In2Ga2As3Sb (Pmm2), Zn substituting for Ga (next to 4 As), 1 in 8 by PBEsol (remark: doubtful) → ΔE_sub 0.37 eV
Sr3CuPtO6 (C2/c) by HSE12 (remark: not the ground state; doubtful) → calculated largest energy gap near the Fermi level 3.902 eV
AuAsTe (Cm), (010) surface, 10.0 Å film by LDA → density of electronic states g(E) within roughly 0.2 eV on either side of the Fermi level 0.382 states/eV per atom
VNb2Ta4C7 (R3m, No. 160) by HISS → density of electronic states g(E) within roughly 0.4 eV on either side of the Fermi level 0.271 states/eV per atom
MnRbCs2O4 (100) surface (Imm2, No. 44), film 6.3 angstroms in thickness by HSE06 → calculated VBM–CBM gap 2.61 eV
Pd3Pt2 (I4/mmm, No. 139), neutral Pd vacancy (VPd) (next to 4 Pd and 8 Pt), 25-site supercell by r2SCAN+SOC → density of electronic states g(E) within roughly 0.4 eV on either side of the Fermi level 1.418 states/eV per atom
AgPd5 (P4/mmm, No. 123), neutral Pd vacancy (VPd) (site 2 of 3), 54-site supercell by r²SCAN → density of electronic states g(E) within roughly 0.4 eV on either side of the Fermi level 1.379 states/eV per atom
TlNiGaF6 (P312), neutral O interstitial, 27-atom cell, from the pure elements by BEEF-vdW (remark: doubtful: it includes the strain energy of another functional's geometry) → formation enthalpy 2.17 eV
HfSnSi2O7 (C2, No. 5), Ge substituting for Si (GeSi), x_Ge = 16.7% by PBE0 → calculated largest energy gap near the Fermi level 4.836 eV, calculated electronic gap between occupied and empty levels 4.836 eV
NiTi4Zr3Si8 (Pm, No. 6) by HSE12s (remark: doubtful: the average over energy may be far from the value at the Fermi level itself, and can even change the other way) → density of electronic states g(E) within roughly 0.4 eV on either side of the Fermi level 0.337 states/eV per atom
GaCu2Ti3 (P4/mmm, No. 123) by r²SCAN → length of lattice vector a 2.795 angstrom, c-axis lattice parameter 11.14 angstrom
TaRhCoZn (F-43m) by optPBE-vdW (remark: doubtful: it includes the strain energy of another functional's geometry) → enthalpy of formation -0.33 eV/atom